{"compound": "isolated Br⁰–Hg⁰ atom pair", "system": "lowest state found, φ defined by V(r) = (Z_1Z_2e²/4πε_0r)φ(r)", "method": "scalar-relativistic r²SCAN", "remark": "not checked against measurements", "screening function at an interatomic distance of 0.35 Å": 0.0832, "screening function at an interatomic distance of 0.4 Å": 0.0656, "screening function at an interatomic distance of 0.45 Å": 0.0521, "screening function at an interatomic distance of 0.5 Å": 0.0412, "screening function at an interatomic distance of 0.6 Å": 0.0264, "screening function at an interatomic distance of 0.7 Å": 0.0178}
{"compound": "cubic Cu (copper)", "space_group": "Fm-3m", "system": "Mg_Cu-B_i pair, 108-site cell, d_pair = 4.07 Å, 1 host neighbor in common, CN(B–Cu) = 6", "method": "r2SCAN meta-GGA", "shortest boron-copper distance [angstrom]": 1.93}
{"compound": "tetragonal CuAl2 (copper dialuminide)", "space_group": "I4/mcm", "system": "F_i diffusion, top of the minimum-energy path for diffusion along [001], 4 Al in the first coordination shell of F", "method": "r2SCAN meta-GGA", "vibrational quantum of F for the lower of two modes orthogonal to the reaction coordinate (rigid host) [meV]": 27, "vibrational quantum of F for the higher of two modes orthogonal to the reaction coordinate (rigid host) [meV]": 27}
{"compound": "thermal ALD of TaSi2 on Si-terminated TaSi2(10-12) from Ta(CH3O)5, then SiH4, then H2", "system": "doses: 10 Pa for 2 s then 100 Pa for 10 s then 100 Pa for 10 s, with 5 s purges", "method": "a mean-field microkinetic model on optB88-vdW//rev-vdW-DF2 (worse than guessing on published processes)", "remark": "this model missed its lab check; growth from the precursor alone may be false; the model has no sink for the precursor's carbon, so any that stays limits growth; saturation is unsure, as dense layers rebuild the surface; no growth of TaSi2, with solid SiO2 favoured; that may be false, as this functional puts deposition too far uphill; not yet steady", "net Si growth per cycle at 400 °C [atoms/nm²]": 0.011, "net Ta growth per cycle at 400 °C [atoms/nm²]": 0.0054}
{"compound": "amorphous form of InGaZnO4", "system": "O atom (bonded to 2 In and 1 Ga; 2.87 Å from the defect) at an O vacancy holding two H (charge +2; as one H on metal and a hydroxyl; the missing O was bonded to 2 In and 1 Ga; nearest metals Ga at 1.8 Å, In at 2.1 Å, In at 3.0 Å, Ga at 3.7 Å and Ga at 3.7 Å)", "method": "HSE06 on r²SCAN geometries", "remark": "such values missed their lab check; a learned potential made the glass", "electric quadrupole coupling constant C_Q of the O-17 nucleus [MHz]": 4.16}
{"compound": "reaction Si(CH3)(OC(CF3)(CHC(CF3)(O)))* → hfac* + SiCH3* on Ru(0001)", "system": "hfac: hexafluoroacetylacetonate", "method": "r²SCAN+rVV10//rev-vdW-DF2", "remark": "not checked against measurements", "ΔE of reaction with adsorbates at infinite separation [eV]": -0.07}
{"compound": "free-standing (110) slab of tetragonal (P42/nmc) HfO2 with 6 cation layers", "system": "ε∥ = +1.5% (biaxial), both faces clean, symmetry constraints on, (hkl) in the 3.6 × 3.6 × 5.2 Å setting", "method": "r²SCAN+rVV10", "remark": "not checked against measurements; keeps its phase only while its symmetry is held; the k-mesh can miss a band edge", "EA (bulk band edge, mean of both faces) [eV]": 3.00}
{"compound": "Σ11 (332)[1-10] symmetric tilt grain boundary in bcc Mo", "method": "PBEsol + Landauer transport", "remark": "the same calculation in r2SCAN missed its lab check", "resistance-area product [fΩ m²]": 0.887, "mean electron reflection probability [%]": 52.5, "Landauer–Büttiker conductance per unit area [×10¹⁵ S/m²]": 0.5919}
{"compound": "low quartz (silicon(IV) oxide)", "system": "P–Mg defect pair (P_Si–Mg_Si), charge -1, atom: P with 4 O at 1.47 to 1.56 Å, part of the defect", "method": "r²SCAN ΔSCF", "remark": "such values missed their lab check, which had only other elements", "ΔEB(P 2p) relative to P_Si (q = +1) [eV]": -2.53, "initial-state contribution to the P 2p core-level shift relative to substitutional P on the Si site in charge state +1 [eV]": -2.57, "P 2p XPS shift due to final-state effects (referenced to phosphorus substituting for silicon in the +1 charge state) [eV]": 0.04}
{"compound": "CHC(C)O* on Rh(211)", "method": "RPBE//rev-vdW-DF2", "remark": "the same calculation in rev-vdW-DF2 missed its lab check", "energy of formation from CH4(g), H2O(g) and H2(g) [eV]": 4.61}
{"compound": "clean Si(001)-(2×1) surface", "system": "band of the scissor of PH2 bonded to Si (one mode per cell) at the reacting site after the step PH3(g) → PH2* + H* (at the two atoms of one dimer (bare Si and bare Si)), 2.4 nm² supercell", "method": "DFT (PBEsol)", "remark": "not checked against measurements; the product may have lower forms; rough, from few k-points", "in-plane IR intensity per cell (x + y) [km/mol]": 32}
{"compound": "clean (110) facet of W", "system": "tetrakis(dimethylamido)hafnium adsorbed on a full inhibitor layer of 1,3-diisopropylimidazol-2-ylidene (bound by IiPr → C9H15N2* + ½ H2; 1.3 per nm²), less one molecule per cell,, 1.48 nm² surface unit cell", "method": "transition-state theory on optB88-vdW//r²SCAN+rVV10", "remark": "not checked against measurements; its electronic state is in doubt; with estimated vibrations", "activation energy for molecular desorption from the Arrhenius equation at 250 °C [eV]": 2.56, "common logarithm of k_des in s⁻¹ for the molecularly adsorbed species leaving intact at 150 °C": -6.8, "common logarithm of k_des in s⁻¹ for the molecularly adsorbed species leaving intact at 250 °C": -1.0, "common logarithm of k_des in s⁻¹ for the molecularly adsorbed species leaving intact at 350 °C": 3.0}